MgFeIr in Imma
functional: r2SCAN+DMFT at 600 K with a fixed double counting
relative DMFT spectral weight of the magnetic ions at the poorer gap edge (taken as 0 for no gap or a gap set by a wide band): 0.00 %